Formula & Symmetry & Case & Functional & Remark & Result \\
\hline
4H-silicon carbide & - & P substitutional on C complexed with interstitial H (P_C–H_i), at the h site of C, total magnetic moment 0 μ_B for q = +2 and 1 μ_B for q = +1, metastable configuration for q = +2 & HSE06 & one charge is never the lowest (negative U); the pair isn't bound at some charges; one vibration describes it poorly; such values missed their lab check & Huang Rhys factor (charge +2, from the geometry of charge +1) 9.4; effective phonon energy (charge +2, along the +2/+1 configuration coordinate) 185 meV; effective phonon energy (charge +1, along the +2/+1 configuration coordinate) 78 meV \\
hexagonal boron nitride & - & B-site vacancy (V_B), net spin moment: 1 μB for charge -2, 0 μB for charge -3, metastable defect configuration for charge -2 & r2SCAN & an unsure charge correction; one vibration describes it poorly; such values missed their lab check & Huang Rhys factor (charge -2, from the geometry of charge -3) 36; effective phonon energy (charge -2, along the -2/-3 configuration coordinate) 30 meV; Huang Rhys factor (charge -3, from the geometry of charge -2) 6.6; effective phonon energy (charge -3, along the -2/-3 configuration coordinate) 67 meV; emission width at 0 K (hole capture at charge -3) 0.36 eV \\
quartz (silica) & P3221, No. 154 & P substitutional on Si complexed with a P substitutional on Si (P_Si–P_Si), net spin moment: 1 μB for charge -1, 0 μB for charge -2, metastable defect configuration for charge -2 & HISS & one charge is never the lowest (negative U); it has rearranged away from the named sites; one vibration describes it poorly; such values missed their lab check & Huang Rhys factor (charge -1, from the geometry of charge -2) 96; effective phonon energy (charge -1, along the -1/-2 configuration coordinate) 22 meV; Huang Rhys factor (charge -2, from the geometry of charge -1) 85; effective phonon energy (charge -2, along the -1/-2 configuration coordinate) 30 meV; emission width at 0 K (hole capture at charge -2) 0.55 eV \\
alpha-aluminum oxide & - & interstitial W (W_i), total spin moment of 1 μB in the +5 charge state and 0 μB in the +4 charge state & HSE06 & one charge is never the lowest (negative U); the same atoms are lower as another defect; it has rearranged away from the named sites; a lower electronic state was found; an unsure charge correction; one vibration describes it poorly; such values missed their lab check & Huang Rhys factor (charge +5, from the geometry of charge +4) 41; effective phonon energy (charge +5, along the +5/+4 configuration coordinate) 41 meV; Huang Rhys factor (charge +4, from the geometry of charge +5) 32; effective phonon energy (charge +4, along the +5/+4 configuration coordinate) 47 meV; emission width at 0 K (electron capture at charge +5) 0.53 eV; emission width at 0 K (hole capture at charge +4) 0.60 eV \\